DFT results

| formula | space group | functional | remark | energy of mixing from Ba3MgO and Sr3MgO in the Pm-3m structure [meV/atom] |
|---|---|---|---|---|
| Ba₂SrMgO | P4/mmm | LAK | doubtful: the cell and its end members may not have kept one structure | 5.291 |